DFT results

crystal, symmetry, system, functional, remark, result
MgInGaTe4, I-4, holes, HSE06 with spin–orbit coupling, -, Seebeck coefficient S at T = 600 K and doping concentration 1e+18 cm⁻³ 581 μV K⁻¹; Seebeck coefficient S at T = 600 K and doping concentration 1e+19 cm⁻³ 384 μV K⁻¹; Seebeck coefficient S at T = 600 K and doping concentration 1e+20 cm⁻³ 197 μV K⁻¹; Seebeck coefficient S at T = 600 K and doping concentration 1e+21 cm⁻³ 70 μV K⁻¹
cubic AgBiCl6Cs2, -, conduction-band electrons, r²SCAN with spin–orbit coupling, -, Seebeck coefficient S at T = 600 K and doping concentration 1e+18 cm⁻³ -652 μV K⁻¹; Seebeck coefficient S at T = 600 K and doping concentration 1e+19 cm⁻³ -454 μV K⁻¹; Seebeck coefficient S at T = 600 K and doping concentration 1e+20 cm⁻³ -261 μV K⁻¹; Seebeck coefficient S at T = 600 K and doping concentration 1e+21 cm⁻³ -82 μV K⁻¹
ScAlWO6, P-31c, electrons, r²SCAN with spin–orbit coupling, -, Seebeck coefficient S at T = 600 K and doping concentration 1e+18 cm⁻³ -724 μV K⁻¹; Seebeck coefficient S at T = 600 K and doping concentration 1e+19 cm⁻³ -526 μV K⁻¹; Seebeck coefficient S at T = 600 K and doping concentration 1e+20 cm⁻³ -330 μV K⁻¹; Seebeck coefficient S at T = 600 K and doping concentration 1e+21 cm⁻³ -145 μV K⁻¹
AgBSe2, C2/c, holes, HSE06 with spin–orbit coupling, -, Seebeck coefficient S at T = 600 K and doping concentration 1e+18 cm⁻³ 617 μV K⁻¹; Seebeck coefficient S at T = 600 K and doping concentration 1e+19 cm⁻³ 419 μV K⁻¹; Seebeck coefficient S at T = 600 K and doping concentration 1e+20 cm⁻³ 228 μV K⁻¹; Seebeck coefficient S at T = 600 K and doping concentration 1e+21 cm⁻³ 67 μV K⁻¹
Ba2GaGeN, #11, conduction-band electrons, HSE06 with spin–orbit coupling, -, Seebeck coefficient S at T = 600 K and doping concentration 1e+18 cm⁻³ 29 μV K⁻¹; Seebeck coefficient S at T = 600 K and doping concentration 1e+19 cm⁻³ -319 μV K⁻¹; Seebeck coefficient S at T = 600 K and doping concentration 1e+20 cm⁻³ -185 μV K⁻¹; Seebeck coefficient S at T = 600 K and doping concentration 1e+21 cm⁻³ -54 μV K⁻¹
Hg2Se3Zn, #9, mobile holes (h⁺), r²SCAN with spin–orbit coupling, "The undoped crystal's own electrons and holes change the coefficient by 10 μV/K or more up to 10¹⁹ per cm³ at 300 K, up to 10²⁰ at 600 K and up to 10²⁰ at 900 K, and the second set's often at heavier doping and lower temperature too. Those values, of which some even have their sign reversed, hang on the gap, and on giving electrons and holes the same relaxation time. r2SCAN usually makes a gap too narrow. HSE06 gives these bands a gap of 0.47 eV", Seebeck coefficient S at T = 600 K and doping concentration 1e+18 cm⁻³ -62 μV K⁻¹; Seebeck coefficient S at T = 600 K and doping concentration 1e+19 cm⁻³ 92 μV K⁻¹; Seebeck coefficient S at T = 600 K and doping concentration 1e+20 cm⁻³ 208 μV K⁻¹; Seebeck coefficient S at T = 600 K and doping concentration 1e+21 cm⁻³ 90 μV K⁻¹
S2Sb2Se, #12, mobile holes (h⁺), HSE06 with spin–orbit coupling, -, Seebeck coefficient S at T = 600 K and doping concentration 1e+18 cm⁻³ 593 μV K⁻¹; Seebeck coefficient S at T = 600 K and doping concentration 1e+19 cm⁻³ 396 μV K⁻¹; Seebeck coefficient S at T = 600 K and doping concentration 1e+20 cm⁻³ 210 μV K⁻¹; Seebeck coefficient S at T = 600 K and doping concentration 1e+21 cm⁻³ 92 μV K⁻¹
C6CoN6Rb3, #14, conduction-band electrons, r²SCAN with spin–orbit coupling, "The electrons are so heavy that they may hop rather than move in bands, which the calculation assumes", Seebeck coefficient S at T = 600 K and doping concentration 1e+18 cm⁻³ -796 μV K⁻¹; Seebeck coefficient S at T = 600 K and doping concentration 1e+19 cm⁻³ -598 μV K⁻¹; Seebeck coefficient S at T = 600 K and doping concentration 1e+20 cm⁻³ -399 μV K⁻¹; Seebeck coefficient S at T = 600 K and doping concentration 1e+21 cm⁻³ -195 μV K⁻¹
Sr6SeS5, C2/m, electrons, r²SCAN with spin–orbit coupling, -, Seebeck coefficient S at T = 600 K and doping concentration 1e+18 cm⁻³ -586 μV K⁻¹; Seebeck coefficient S at T = 600 K and doping concentration 1e+19 cm⁻³ -388 μV K⁻¹; Seebeck coefficient S at T = 600 K and doping concentration 1e+20 cm⁻³ -199 μV K⁻¹; Seebeck coefficient S at T = 600 K and doping concentration 1e+21 cm⁻³ -57 μV K⁻¹
Bi2CaO4, #15, conduction-band electrons, r²SCAN with spin–orbit coupling, -, Seebeck coefficient S at T = 600 K and doping concentration 1e+18 cm⁻³ -660 μV K⁻¹; Seebeck coefficient S at T = 600 K and doping concentration 1e+19 cm⁻³ -462 μV K⁻¹; Seebeck coefficient S at T = 600 K and doping concentration 1e+20 cm⁻³ -268 μV K⁻¹; Seebeck coefficient S at T = 600 K and doping concentration 1e+21 cm⁻³ -84 μV K⁻¹
CdHg4S5, #156, conduction-band electrons, r²SCAN with spin–orbit coupling, "The undoped crystal's own electrons and holes change the coefficient by 10 μV/K or more up to 10¹⁸ per cm³ at 600 K and up to 10¹⁹ at 900 K, and the second set's often at heavier doping and lower temperature too. Those values hang on the gap, and on giving electrons and holes the same relaxation time. r2SCAN usually makes a gap too narrow. HSE06 gives these bands a gap of 0.64 eV", Seebeck coefficient S at T = 600 K and doping concentration 1e+18 cm⁻³ -110 μV K⁻¹; Seebeck coefficient S at T = 600 K and doping concentration 1e+19 cm⁻³ -77 μV K⁻¹
cubic Hf3N4, I-43d, holes, HSE06 with spin–orbit coupling, -, Seebeck coefficient S at T = 600 K and doping concentration 1e+18 cm⁻³ 600 μV K⁻¹; Seebeck coefficient S at T = 600 K and doping concentration 1e+19 cm⁻³ 403 μV K⁻¹; Seebeck coefficient S at T = 600 K and doping concentration 1e+20 cm⁻³ 214 μV K⁻¹; Seebeck coefficient S at T = 600 K and doping concentration 1e+21 cm⁻³ 82 μV K⁻¹